α-cristobalite SiO2(101) with 4.9 single silanols per nm², N atom (in C12H31MoN4; bonded to 2 C and Mo; N-C 1.45 to 1.46 Å, N-Mo 1.96 Å) of the adsorbed product of the step O-H* + Mo(NtBu)2(NMe2)2 → O-Mo(NtBu)(NHtBu)(NMe2)2*, coverage 0.61 per nm² / PBEsol ΔSCF on r²SCAN+rVV10 geometries (remark: its lab check passed, but had no case like this; the product may have lower forms) / nitrogen 1s ionisation energy referred to the adsorbate-free surface's vacuum level after calibration against a single measured line 403.88 eV
β-Si3N4 (0001) with surface densities of 6.0 nm⁻² for NH2 and 6.0 nm⁻² for NH, surface N atom (bonded to 2 Si, and to Hf of the adsorbate; 1.4 Å below the adsorbate-free surface's top heavy atom) beside the adsorbed product of the step N-H* + Hf(OMe)4 → N-Hf(OMe)3* + MeOH, adsorbed at a surface density of 0.67 × 10¹⁴ per cm² / r²SCAN ΔSCF on r²SCAN+rVV10 geometries (remark: its lab check passed, but had no case like this; the product may have lower forms) / nitrogen 1s ionisation energy referred to the adsorbate-free surface's vacuum level after calibration against a single measured line 399.54 eV / N 1s core-level shift with respect to the substrate line -0.88 eV / N 1s initial-state shift vs. the substrate line -0.77 eV / ΔBE_final(N 1s) vs. substrate peak -0.11 eV